germanium disulfide (GeS2) (Pa-3) by r2SCAN-L -> DOS within ~0.4 eV of E_F 0.356 states/eV per atom
Li2Ga2SiS6 (Cc) by DFT-HSE06 -> calculated smallest direct gap 3.659 eV, m_h* (harmonic average over directions) 0.907 mₑ
Fe13Ge3 (Pm-3m), +3% uniaxial strain along [111] by HSE12s -> calculated energy gap 0.00 eV
Rb2InGaAs2O (Cm) by DD-RSH-CAM -> calculated smallest direct gap 1.830 eV
MgNiC2O6 (R-3) by MACE-MPA-0 (machine-learned potential) -> B_0 114 GPa
MoReS4 (P-6m2) by RPA@r2SCAN (remark: doubtful: it includes the strain energy of another functional's geometry) -> formation energy from the elements -0.70 eV per atom
potassium lead tribromide (KPbBr3) (Pnma) by DFT-r2SCAN -> volumetric mass density 4.798 g cm⁻³, ⟨d_NN⟩ 3.083 angstrom, unit-cell parameter a 8.560 angstrom, length of lattice vector b 4.535 angstrom, lattice parameter c 17.33 angstrom, mean distance between the potassium site and the 9 closest atoms 3.554 angstrom
stibnite Sb2S3 (Pnma) by r2SCAN+rVV10 -> CBM effective mass 0.40 mₑ
VNi (P4/mmm) by DFT-HSE06 -> Debye temperature Θ_D from the average sound velocity 504.7 K
FeCl2F6 (R-3), at 3 GPa by r2SCAN+D3(BJ) -> total magnetic moment per atom 0.22 μB per atom
ZrPtSi (P-62m) by SevenNet-l3i5 (machine-learned potential) -> c44 69.99 GPa, VRH Poisson's ratio 0.350, v_L (polycrystal) 5.056 km s⁻¹, isotropic aggregate V_S 2.429 km s⁻¹, Debye temperature Θ_D from the average sound velocity 318.6 K
Ti2PtSiGe (Immm) by DFT-HSE06 (remark: doubtful: the average over energy may be far from the value at the Fermi level itself, and can even change the other way) -> DOS within ~0.4 eV of E_F 0.410 states/eV per atom
Fe4Co3Pt2 (Imm2) by EAM (force field) -> B_0 174 GPa
Os2CoGe (F-43m) by DFT (LDA) -> formation energy from the elements 0.46 eV per atom
Ni3ZnAg2Cu9 (Cm) by PET-OMat-S (machine-learned potential) -> G_H 44.18 GPa, VRH Young's modulus 119.8 GPa, VRH Poisson's ratio 0.356, v_L (polycrystal) 4.666 km s⁻¹, isotropic aggregate V_S 2.206 km s⁻¹, Debye temperature Θ_D from the average sound velocity 318.0 K
Cu2BiMnSe4 (I-42m) by MACE-MPA-0 (machine-learned potential) -> average volume per atom 25.5 Å³ per atom
PdPtCu2O4 (P2/m), -3% uniaxial strain along [001], other dimensions held by optB88-vdW -> DOS within ~0.2 eV of E_F 0.691 states/eV per atom
ordered Hg0.2Zn0.8Te (R3m), +2% uniaxial strain along [0001] by DFT-r2SCAN -> m_h* (harmonic average over directions) 0.236 mₑ, strain energy E_s 2.744 meV/atom, uniaxial stress (tension positive) 1.506 GPa
Y2AuAg3 (P4mm) by DFT-PBEsol -> DOS within ~0.2 eV of E_F 0.389 states/eV per atom
C2H3AuClN (P21/m) by G0W0+BSE -> electron–hole binding energy of the lowest direct excitonic state 1.213 eV, spectral position of the lowest-energy bright exciton 4.687 eV, BSE refractive index at 589 nm 1.882
Ta4Al2CN (P-3m1) by DFT-PBEsol -> DOS within ~0.4 eV of E_F 0.315 states/eV per atom
FeCo2Rh (Pnma) by PET-OMat-S (machine-learned potential) -> B_0 14 GPa
PbHg2S2Se (Cmc21) by DFT-HSE06 -> formation energy from the elements -0.28 eV per atom
TaNbW4Mo2 (P-4m2) by PET-OMat-S (machine-learned potential) -> G_H 105.2 GPa, VRH Young's modulus 277.8 GPa, c11 393.5 GPa, c12 205.2 GPa, c13 175.6 GPa, c33 424.6 GPa
ScLiAlSn (Pmmm) by DFT-HSE06 (remark: without LO-TO splitting) -> highest optical phonon frequency at Γ 367 cm-1
germanium diselenide (GeSe2) (C2/c) by CHGNet 0.3.0+D3(BJ) (machine-learned potential) -> average volume per atom 25.8 Å³ per atom
ordered SrTe0.25Se0.75 (I4/mmm) by MS0 (remark: doubtful: it includes the strain energy of another functional's geometry) -> energy relative to the ordered P4/mmm structure 2.409 meV/atom
Hf5Sb4 (I4/m) by DFT-HSE06 (remark: doubtful: it includes the strain energy of another functional's geometry) -> formation energy from the elements -0.50 eV per atom
Au7Ni2 (P-31m), -1.5% uniaxial strain along [1-100], other dimensions held by DFT-PBEsol -> calculated energy gap 0.00 eV
MoCoGe (P63mc), at 6 GPa by SCAN (remark: doubtful: it includes the strain energy of another functional's geometry) -> enthalpy relative to the Pnma phase 90.22 meV/atom
ZrFePb2O6 (Fm-3m) by DFT-r2SCAN -> volumetric mass density 8.684 g cm⁻³, ⟨d_NN⟩ 2.098 angstrom, unit-cell parameter a 7.952 angstrom, mean distance between the zirconium site and the 6 closest atoms 2.079 angstrom
Cd3Mg2Cu2As4 (P-3m1) by DFT-HSE06 -> calculated energy gap 0.00 eV